MgZnHgO3 in P2/m, [001] axis strained by +2%, remaining dimensions unchanged / r²SCAN / average nearest-neighbor distance ⟨dNN⟩ 2.063 Å
CaCu2Zn2B in P4/mmm, on the lattice of CaRu2Zn2B / r²SCAN / average nearest-neighbor distance ⟨dNN⟩ 2.336 Å / mean bond length between the Cu site and its 2 nearest neighbours 2.094 Å
LaLuCo2Si2 in Imma, [100] axis strained by +2.4%, remaining dimensions unchanged / r²SCAN / average nearest-neighbor distance ⟨dNN⟩ 2.507 Å / d_min(La–first shell) 2.993 Å / d_max from La to its first coordination shell 4.043 Å
Na2PtI6 in R-3, [11-20] axis strained by +3%, remaining dimensions unchanged / r²SCAN+D3(BJ) / average nearest-neighbor distance ⟨dNN⟩ 2.810 Å / d_min(Na–first shell) 3.182 Å / d_max from Na to its first coordination shell 3.258 Å
V2GeN in P6_3/mmc, constrained to the Ti2GeN lattice / r²SCAN / average nearest-neighbor distance ⟨dNN⟩ 2.224 Å / mean bond length between the V site and its 3 nearest neighbours 2.036 Å
SnPb2CGe2 in I-4m2, sheared by +1.8% between the [001] and [110] axes / r²SCAN / average nearest-neighbor distance ⟨dNN⟩ 2.516 Å / d_min(C–first shell) 2.417 Å / d_max from C to its first coordination shell 2.427 Å
Hf2SnSe6 in P-3m1, +1.5% biaxial (0001) strain at constant perpendicular cell length / HSE06+D3 / average nearest-neighbor distance ⟨dNN⟩ 2.686 Å / d_min(Hf–first shell) 2.678 Å / d_max from Hf to its first coordination shell 2.679 Å
TaPd3 in Pmmn, constrained to the TaNi3 lattice / r²SCAN / average nearest-neighbor distance ⟨dNN⟩ 2.529 Å / mean bond length between the Pd site and its 12 nearest neighbours 2.569 Å
NiSiO3 (nickel metasilicate) in R-3, [0001] axis strained by -2.25%, remaining dimensions unchanged / HSE06 / average nearest-neighbor distance ⟨dNN⟩ 1.798 Å / d_min(Si–first shell) 1.751 Å / d_max from Si to its first coordination shell 1.812 Å
Be4SeO7 in F-43m, constrained to the Be4TeO7 lattice / r²SCAN / average nearest-neighbor distance ⟨dNN⟩ 1.658 Å / mean bond length between the Se site and its 6 nearest neighbours 1.851 Å
Si2N2O (disilicon dinitride oxide) in Cmc2_1, sheared by +2.25% between the [001] and [100] axes / r²SCAN / average nearest-neighbor distance ⟨dNN⟩ 1.663 Å / d_min(Si–first shell) 1.624 Å / d_max from Si to its first coordination shell 1.731 Å
BaCuZnSn in R3m, on the lattice of BaCuZnAl / r²SCAN / average nearest-neighbor distance ⟨dNN⟩ 2.728 Å / mean bond length between the Sn site and its 6 nearest neighbours 2.632 Å
LiNi7 in Fm-3m, constrained to the PtNi7 lattice / r²SCAN / average nearest-neighbor distance ⟨dNN⟩ 2.517 Å / mean bond length between the Li site and its 12 nearest neighbours 2.517 Å
TiPtCu4 in F-43m, sheared by +3% between the [110] and [001] axes / r²SCAN / average nearest-neighbor distance ⟨dNN⟩ 2.489 Å / d_min(Pt–first shell) 2.760 Å / d_max from Pt to its first coordination shell 2.979 Å
orthorhombic magnesium silicon nitride, +1.6% biaxial (001) strain at constant perpendicular cell length / r²SCAN / average nearest-neighbor distance ⟨dNN⟩ 1.838 Å / d_min(Si–first shell) 1.743 Å / d_max from Si to its first coordination shell 1.778 Å
ZrNbWPd in Immm, [010] axis strained by +2%, remaining dimensions unchanged / r²SCAN / average nearest-neighbor distance ⟨dNN⟩ 2.805 Å / d_min(Pd–first shell) 2.790 Å / d_max from Pd to its first coordination shell 3.411 Å
KCuSe in Cmcm, constrained to the KCuS lattice / r²SCAN / average nearest-neighbor distance ⟨dNN⟩ 2.547 Å / mean bond length between the Se site and its 2 nearest neighbours 2.251 Å
Sr3W2O9 in R-3m, on the lattice of Ba3W2O9 / HSE06 / average nearest-neighbor distance ⟨dNN⟩ 2.092 Å / mean bond length between the Sr site and its 12 nearest neighbours 2.884 Å
NaCl-type calcium selenide, [111] axis strained by +1.5%, remaining dimensions unchanged / r²SCAN / average nearest-neighbor distance ⟨dNN⟩ 2.986 Å / d_min(Se–first shell) 2.986 Å / d_max from Se to its first coordination shell 2.986 Å
MoNi in Pmma, constrained to the MoRh lattice / r²SCAN / average nearest-neighbor distance ⟨dNN⟩ 2.684 Å / mean bond length between the Ni site and its 12 nearest neighbours 2.733 Å
Ta2Rh in I4/mcm, constrained to the Ta2Co lattice / r²SCAN / average nearest-neighbor distance ⟨dNN⟩ 2.570 Å / mean bond length between the Rh site and its 10 nearest neighbours 2.587 Å
ZrPd3Au2 in Cmmm, +2% biaxial (001) strain at constant perpendicular cell length / r²SCAN / average nearest-neighbor distance ⟨dNN⟩ 2.841 Å / d_min(Pd–first shell) 2.834 Å / d_max from Pd to its first coordination shell 3.048 Å
AsNO in P3_2, constrained to the PNO lattice / r²SCAN / average nearest-neighbor distance ⟨dNN⟩ 1.708 Å / mean bond length between the As site and its 4 nearest neighbours 1.718 Å
MgScMn2Al in I-4m2 / PBEsol (remark: doubtful) / average nearest-neighbor distance ⟨dNN⟩ 2.377 Å
wurtzite ZnS in P63mc, +1.5% shear strain between [0001] and [1-100] / r²SCAN / average nearest-neighbor distance ⟨dNN⟩ 2.332 Å / d_min(S–first shell) 2.331 Å / d_max from S to its first coordination shell 2.337 Å
alpha-PbO2-type germania, sheared by +1.8% between the [001] and [010] axes / HSE06 / average nearest-neighbor distance ⟨dNN⟩ 1.861 Å / d_min(Ge–first shell) 1.855 Å / d_max from Ge to its first coordination shell 1.947 Å
ordered Ba0.5Ca0.5Te in P4/mmm, constrained to the SrCaTe2 lattice / r²SCAN / average nearest-neighbor distance ⟨dNN⟩ 3.280 Å / mean bond length between the Ba site and its 6 nearest neighbours 3.281 Å
ordered Sr0.25Ca0.75O in Pm-3m, +3% biaxial (001) strain at constant perpendicular cell length / r²SCAN / average nearest-neighbor distance ⟨dNN⟩ 2.451 Å / d_min(Sr–first shell) 2.451 Å / d_max from Sr to its first coordination shell 2.524 Å
CaTiPd2 in P4/mmm, constrained to the CaTiNi2 lattice / r²SCAN / average nearest-neighbor distance ⟨dNN⟩ 2.693 Å / mean bond length between the Pd site and its 5 nearest neighbours 2.655 Å
TiZrGe in Ima2, on the lattice of TiNbGe / r²SCAN / average nearest-neighbor distance ⟨dNN⟩ 2.633 Å / mean bond length between the Zr site and its 5 nearest neighbours 2.699 Å
NaLa2TaO6 in P21/c, +3% uniaxial strain along [100], other dimensions held / r²SCAN / average nearest-neighbor distance ⟨dNN⟩ 2.117 Å / d_min(La–first shell) 2.400 Å / d_max from La to its first coordination shell 2.854 Å
GeSi2 in P3m1, [0001] axis strained by +2.4%, remaining dimensions unchanged / r²SCAN / average nearest-neighbor distance ⟨dNN⟩ 2.395 Å / d_min(Si–first shell) 2.386 Å / d_max from Si to its first coordination shell 2.447 Å